Calculated properties

initially bare W(100), after adsorbing 10.0 F per nm², 0.80 nm² cell | r2SCAN+rVV10 (remark: r2SCAN+rVV10's magnetism here may be an artefact) | no. of broken back bonds (whole cell): 0
initially clean rutile GeO2(110) with 8.4 adsorbed HF molecules per nm², periodic surface cell, 1.07 nm² in area | r2SCAN+rVV10 (remark: sensitive to the slab's thickness) | no. of broken back bonds (whole cell): 0
fluorinated monoclinic ZrO2(001), with 7.5 bridging F per nm², after replacing 2.8 O per nm² by 2 F each, 1.07 nm² cell | r2SCAN+rVV10 (remark: a rebuilt layer, which a real surface needn't reach) | no. of broken back bonds (whole cell): 2
initially bare Ir(100), after adsorbing 0.9 F per nm², 1.18 nm² cell | r2SCAN+rVV10 | no. of broken back bonds (whole cell): 0